Calculations on RbBrCl$_{4}$ in No. 2 with r²SCAN+rVV10 yield a hole mass m$_{h}$ at 4° off the b-axis of 3.8 mₑ, a hole effective mass at 15° from the normal to the ab plane of 9.8 mₑ and a hole effective mass m$_{h}$* at 15° from [100] of 49 mₑ. With DFT (r2SCAN), we obtain for TiNb2Ge in Cmcm an elastic shear modulus of 60.2 GPa, a Young's modulus (Y) of 160 GPa, a negative ratio of transverse to axial strain of 0.33, a mass density of 7.36 g/cc, a B of 155 GPa and a universal anisotropy index A^U of 0.87. With DFT (r2SCAN), we obtain for Ca$_{2}$Mn$_{2}$N$_{3}$ (calcium manganese nitride) in No. 12 a Ca-site V$_{zz}$ of -4.37 ×10²¹ V/m², a (V$_{xx}$ − V$_{yy}$)/V$_{zz}$ at the Ca site of 0.51, a magnitude of e²qQ/h at the Ca site of 4.31 MHz, a highest-frequency Ca NQR line of 0.900 MHz, a Mn-site V$_{zz}$ of -4.96 ×10²¹ V/m² and a (V$_{xx}$ − V$_{yy}$)/V$_{zz}$ at the Mn site of 0.01. Calculations on margarite (CaAl$_{4}$Si$_{2}$O$_{12}$H$_{2}$) with DFT (r2SCAN) yield a dE_g/dP of 56.8 meV/GPa, a calculated slope of E$_{g}$ versus the natural logarithm of volume of -6.25 eV, a calculated direct band gap deformation potential ∂E$_{g}$,dir/∂ln V of -6.20 eV and a B of 110 GPa.